{"compound": "lone cadmium adatom on suspended monolayer 1H-MoSe2 with one oxygen dopant replacing an Se atom of the upper face", "system": "landing site for approach from below", "method": "r2SCAN+rVV10", "remark": "this method missed its lab check", "out-of-plane position relative to the sheet center plane [Å]": -4.57}
{"compound": "one Ca atom on free-standing monolayer 1H-MoTe2 with O in place of one Te of the upper face", "system": "where it lands from above", "method": "r2SCAN+rVV10", "remark": "this method missed its lab check", "out-of-plane position relative to the sheet center plane [Å]": 3.02}
{"compound": "lone calcium adatom on suspended monolayer 1H-TaS2 with one oxygen dopant replacing an S atom of the upper face", "system": "at the highest point of the minimum-energy path through the sheet", "method": "rev-vdW-DF2", "out-of-plane position relative to the sheet center plane [Å]": 0.02, "net atomic charge of Ca from Bader analysis [e]": 1.36, "Ca magnetic moment (Hirshfeld) [μ_B]": 0.00, "total spin moment of the cell [μ_B]": 0.0, "r_min(Ca–O) [Å]": 2.19, "r_min(Ca–S) [Å]": 2.59}